1. SnSi₂Ge₃C₆ [Cm, no. 8]: HSE06 (remark: doubtful: it includes the strain energy of another functional's geometry) ΔH_mix relative to SnSi₅C₆ (Cm) and SnGe₅C₆ (Cm) 9.219 meV atom⁻¹